When scission of chemisorbed SiH into H and Si adatoms on Si-terminated Mo5Si3(110) is calculated with harmonic transition-state theory on rev-vdW-DF2 (remark: this method missed its lab check on barriers), the log10 of the rate constant of the forward reaction in s⁻¹ at 200 °C is 9.8, the log10 of the rate constant of the forward reaction in s⁻¹ at 300 °C is 10.4, the log10 of the rate constant of the forward reaction in s⁻¹ at 400 °C is 10.8 and the 300 °C reverse rate constant per site at unit coverages, log10(k/s⁻¹) is 10.3.
We ran ωB97M-V/SMD//B3LYP-D4 on the second transition state (TS2) in the mechanism by which HF cleaves the Ge–Sn bond of GeH3-SnH3 (a cluster representing GeSn) in water (3 further explicit waters, etchant at 1 mol/L, direct path with no adduct; at this point: 2 H transfers) and found that its WBI(Ge–Sn_leaving) is 0.07, its IAO net charge q(Ge) of the central atom is 0.82 e and its charge of the departing Sn atom in the intrinsic atomic orbital basis is 0.18 e.
When SiBrI2* → SiBrI* + I* on the Si-terminated (10-11) surface of hexagonal MoSi2 is calculated with RPBE//rev-vdW-DF2 (remark: the surface itself rearranges), the energy barrier for the surface reaction from the adsorbed initial state is 0.08 eV.
We ran HISS on missing O atom near the interface of amorphous HfO2 with amorphous Al2O3 (0.5 Å from interface 2 in a-Al2O3, coordinated by 2 Al and 1 Hf, E_F at the a-HfO2 VBM, chemical potential referenced to O2 molecules) (remark: one site in one model; a nearby site is lower; a lower state of another sort isn't counted; not converged with the cell's size; a lower structure may be missing; not checked against measurements) and found that its E^f (q = +2) is -1.06 eV.
When Mo(CO)6 adsorbed on a full inhibitor layer of benzaldehyde (bound by benzaldehyde → C7H5O* + ½ H2; 2.0 per nm²), less one molecule per cell, on W (110), bare (in-plane cell area 1.48 nm²) is calculated with transition-state theory on optB88-vdW//r2SCAN+rVV10 (remark: not checked against measurements; the adsorbed molecule has taken so much charge that it has all but reacted; with estimated vibrations), the E_a(molecular desorption, 250 °C) in the Arrhenius rate law is 4.46 eV, the log10 k_des (k_des in s⁻¹) for desorption of the intact molecule at 150 °C is -33.6, the log10 k_des (k_des in s⁻¹) for desorption of the intact molecule at 250 °C is -23.4 and the log10 k_des (k_des in s⁻¹) for desorption of the intact molecule at 350 °C is -16.6.
When the reaction cyclo[C(CH2CH3)(O)CHCHCHCHCH]* → PhEt* + O* on Ru(0001) (PhEt: ethylbenzene) is calculated with r2SCAN+rVV10//rev-vdW-DF2 (remark: the same calculation in rev-vdW-DF2 missed its lab check), the energy barrier for the surface reaction from the adsorbed initial state is 0.36 eV.
When gadolinium- and fluorine-doped tetragonal ZrO2 (space group P42/nmc) with Gd on 12.5% of the cation sites and F on 6.25% of the anion sites (zero stress, one Zr28Gd4O60F4 special quasirandom structure (SQS)) is calculated with r2SCAN+rVV10, the CN_eff(Gd) is 7.7, the average bond length of Gd is 2.340 angstrom, the CN_eff(Zr) is 6.6, the average bond length of Zr is 2.148 angstrom, the CN_eff(O) is 3.3 and the average bond length of O is 2.166 angstrom.
When the gas-phase reaction AuCl → Au + Cl is calculated with PBE0-D3(BJ), the Au-Cl bond length to the leaving ligand in the reactant is 2.212 angstrom, the sum of Wiberg-Mayer bond orders to the leaving ligand is 0.87, the compliance-based force constant of the bond that breaks is 243 N/m, the QTAIM charge of the leaving ligand in the reactant is -0.36 e and the electronic dissociation energy to unrelaxed fragments is 284 kJ mol⁻¹.
We ran DFT-LDA on wurtzite-type GaN with yttrium substituted on 16.7% of the cation sites ((0001) film, in-plane biaxial strain 0%, a single quasi-random Ga40Y8N48 configuration) (remark: not checked against measurements) and found that its lattice constant a is 3.257 angstrom and its lattice constant c is 5.203 angstrom.
We ran r2SCAN+rVV10//rev-vdW-DF2 on the dissociation of adsorbed NH3 into adsorbed NH2 and H on Br-precovered Mo(110) (3.6 Br atoms per nm²) (slab cell with a surface area of 1.12 nm²) (remark: the same calculation in rev-vdW-DF2 missed its lab check on clean surfaces' barriers; any barrier to entering the layer is left out) and found that its transition-state energy referenced to the vapor-phase reactant is -0.43 eV.
When the O self-interstitial in monoclinic zirconium dioxide (P2_1/c) (net charge -2 e) is calculated with r²SCAN, the Bader partial charge q on one oxygen atom lying 4.5 Å from the defect center is -1.36 e.
When gaseous SiMe3(NCO) (name: (isocyanato)trimethylsilane) is calculated with ωB97M-V without VV10//ωB97X-D3(BJ) (remark: not checked against measurements), the isotropic static electronic polarizability is 12.6 Å³.
When interstitial Li inside the layer in free-standing monolayer 2H-MoSe2 is calculated with HSE (remark: the same atoms are lower as another defect; such sites, shapes and spins missed their lab check), the shortest Li–Mo interatomic distance at charge 0 is 2.25 angstrom, the q_Bader(Li), charge state 0 is 0.79 e, the shortest Li–Mo interatomic distance at charge -1 is 2.25 angstrom, the q_Bader(Li), charge state -1 is 0.79 e, the total spin magnetisation (q = -2) is 1 Bohr magnetons and the shortest Li–Mo interatomic distance at charge -2 is 2.25 angstrom.
We ran r²SCAN on an O atom (bonded to 2 Ga and 2 Zn; 3.57 Å from the defect) at an O vacancy (charge +2; the missing O was bonded to 2 In and 1 Ga; nearest metals Ga at 2.0 Å, Ga at 2.4 Å, In at 2.4 Å, In at 3.0 Å and Ga at 3.0 Å) in amorphous In-Ga-Zn oxide (In:Ga:Zn = 1:3:2) (remark: such values missed their lab check; a learned potential made the glass; includes a lasting rearrangement of the glass) and found that its ¹⁷O QCC (C_Q) is 2.01 MHz and its electric-field-gradient (EFG) asymmetry η is 0.56.
When a parallel bilayer of CdI2-type PbCl2 on InSe in AbbA BcA stacking (stacking notation starts at the bottom, capitals mark anions, common in-plane lattice imposed on the layers) is calculated with optB86b-vdW (remark: not checked against measurements), the VBM relative to the vacuum level above is -5.954 eV and the E_CBM − E_vac (top side) is -4.637 eV.
When brittle cleavage parallel to the (001) crystallographic plane of monoclinic hafnia (HfO2) (P2_1/c) (baddeleyite polymorph, lattice parameters a < b < c, monoclinic angle 100°, split between atomic planes spaced by 0.21 Å to give two oxygen-terminated surfaces) is calculated with r²SCAN, the rigid decohesion energy at an opening of 1.05 Å is 3.176 J/m^2, the rigid decohesion energy at an opening of 1.4 Å is 3.891 J/m^2, the rigid decohesion energy at an opening of 1.9 Å is 4.462 J/m^2, the rigid decohesion energy at an opening of 2.6 Å is 4.798 J/m^2, the rigid decohesion energy at an opening of 3.6 Å is 4.939 J/m^2 and the unrelaxed cleavage energy at full separation is 4.975 J/m^2.
When a Br-on-Ge substitution in tetragonal ordered Ge0.25Si0.75 (P-4m2) (ordered phase of the alloy) is calculated with r2SCAN with HSE06 band edges (remark: unreliable, as a larger cell changes the relaxation energy greatly; this method missed its lab check on levels), the lattice relaxation energy for hole capture by the 0 charge state is 0.28 eV and the mean phonon energy E_ph for capture of a hole by the 0 charge state is 17 meV.
We ran r²SCAN on an O atom (bonded to 3 In; 3.31 Å from the defect) at interstitial H (charge -1; as a hydroxyl; nearest metals In at 2.6 Å, In at 2.8 Å, In at 2.9 Å, Ga at 3.0 Å and In at 3.1 Å) in amorphous In-Ga-Zn oxide (In:Ga:Zn = 2:2:1) (remark: such values missed their lab check; a learned potential made the glass; the structure isn't a minimum in HSE06; metals trap two of the electrons, and in HSE06 such forms are almost never as stable as charge +1; includes a lasting rearrangement of the glass) and found that its ¹⁷O QCC (C_Q) is 6.79 MHz and its electric-field-gradient (EFG) asymmetry η is 0.17.
We ran r2SCAN + SOC on orthorhombic Ca2Cu2Ga (Immm) (structure optimized with r2SCAN, axes chosen so that c > b > a) and found that its ρλ along the a axis at constant λ is 10.6 ×10⁻¹⁶ Ω m², its ρ₀λ product along b (constant mean free path approximation) is 16.4 ×10⁻¹⁶ Ω m², its (ρ₀λ)_c, constant mean free path is 37.5 ×10⁻¹⁶ Ω m² and its ρλ (constant λ, from direction-averaged σ) is 16.5 ×10⁻¹⁶ Ω m².
We ran r²SCAN on an O atom (bonded to 1 In, 1 Ga and 1 Zn; 3.03 Å from the defect) at an O vacancy holding two H (charge +2; as one H on metal and a hydroxyl; the missing O was bonded to 1 In, 1 Ga and 2 Zn; nearest metals Ga at 1.9 Å, Zn at 2.1 Å, Zn at 2.5 Å, In at 2.6 Å and Ga at 3.5 Å) in amorphous InGaZnO4 (cooled at 3 K/ps) (remark: such values missed their lab check; a learned potential made the glass; includes a lasting rearrangement of the glass) and found that its ¹⁷O QCC (C_Q) is 5.63 MHz and its electric-field-gradient (EFG) asymmetry η is 0.40.
When the polar Pca2₁ phase of ZrO2 with 6.25 cat.% Y and compensating vacancies on 1.56% of O sites (epitaxial constraint: polar phase (111), biaxial strain -1%, orientation of lowest energy for this phase, 1 SQS, Zr30Y2O63) is calculated with r²SCAN (remark: not checked against measurements), the pseudocubic lattice parameter, shortest axis is 5.081 angstrom, the pseudocubic lattice parameter b_pc, with a_pc ≤ b_pc ≤ c_pc is 5.109 angstrom and the longest pseudocubic lattice constant is 5.269 angstrom.
We ran B2GP-PLYP-D3(BJ)//ωB97X-D3(BJ) on dissociative electron attachment to gas-phase SnH2(OH)2 forming OH⁻ and SnH2(OH) (remark: not checked against measurements) and found that its reaction threshold energy from thermochemistry at 0 K is 2.21 eV.
When the gas-phase dissociation nBuNH2 → NH2CH2CH2 + C2H5 (parent molecule: butylamine) is calculated with PBE0-D3(BJ)//ωB97X-D3(BJ) (remark: not checked against measurements), the ΔE_diss(0 K) is 3.59 eV.
When the step Co(CH3NC(CH3)NCH2)* → Co* + CH3NC(CH3)NCH2* on the Al/Co-terminated CoAl(110) surface is calculated with RPBE//rev-vdW-DF2 (remark: this method puts whole depositions too far uphill; the program warned about an electronic state; may include the slab's own magnetism), the reaction energy E_rxn, non-interacting separate adsorbates is 0.35 eV.
When an La atom dissolved interstitially in amorphous Al2O3 (averaged over cells with only the lowest-energy site of each counted) is calculated with r2SCAN+rVV10 on r2SCAN geometries (remark: not checked against measurements; a learned potential made the glass; charge or spin leaves the guest in some cells; a charge between them is left out, as it didn't stay on the guest), the charge-state transition level (3+/1+) referenced to the VBM is 3.11 eV.
We ran rev-vdW-DF2 on Mo(cyclo[CCHCHCHCHCH]) adsorbed on Si-terminated Mo3Si(110) (remark: this method missed its lab check) and found that its E_form (ref. Mo(s), CH4(g), H2(g)) is 5.83 eV.
When Ir(cyclo[C(CHCH3)CHCHCHCH])(cod)* → Ir(cod)* + cyclo[C(CHCH3)CHCHCHCH]* on Ir(111) (cod: 1,5-cyclooctadiene) is calculated with r2SCAN+rVV10//rev-vdW-DF2 (remark: this method puts whole depositions too far uphill), the reaction energy E_rxn, non-interacting separate adsorbates is -0.54 eV.
When dissociative electron ionisation of isolated ZnH(NH2) (products: ZnH, NH2⁺, 2 e⁻) is calculated with CCSD(T)//ωB97X-D3(BJ) (remark: not checked against measurements), the reaction threshold energy from thermochemistry at 0 K is 14.86 eV.
We ran r2SCAN-D4 on a saddle from the learned potential OrbMol-v2 on the reaction TaCl5(g) + Si2H6(g) → Ta(SiH3)Cl4(g) + SiH3Cl(g) (remark: not checked against measurements; DFT didn't confirm this saddle) and found that its E_el(TS) − ΣE_el(isolated reactants) for the singlet path is 120.2 kJ mol⁻¹.
When B1 niobium monocarbide (r²SCAN geometry) is calculated with GGA-PBEsol, the ballistic conductance per unit area across the (001) plane is 0.921 ×10¹⁵ S/m², the ballistic conductance per unit area across the (110) plane is 1.05 ×10¹⁵ S/m² and the ballistic conductance per unit area across the (111) plane is 1.10 ×10¹⁵ S/m².
We ran HSE on an Y-on-Si substitution in β-silicon nitride (P6_3/m) (charge +1, spin 1, about Cs symmetry, nucleus: Y with 7 N at 2.20 to 2.91 Å, part of the defect, 4.05 Å from the atom with the most spin) and found that its net spin within the atom's Voronoi cell is 0.000 electrons.
We ran BEEF-vdW on rescaled rev-vdW-DF2 geometries on O in place of one Ni atom 3.3 Å below the Ni/Si-terminated NiSi(010) surface (axes b < a < c, O relaxes off the site) (remark: the same calculation in rev-vdW-DF2 missed its lab check on pure metals) and found that its O-for-Ni replacement energy (reservoirs: gaseous H2O minus H2, ferromagnetic bulk Ni) is 2.24 eV and its energy of segregation from the corresponding site 5.0 Å deep to this site (negative if favorable) is -0.18 eV.